{"formula": "Al2In2As3Sb", "sg": "Amm2", "xc": "DFT-PBEsol", "remark": "doubtful: the gap is so narrow that the bands may be inverted", "mh* (harmonic average over directions) [m0]": 0.071}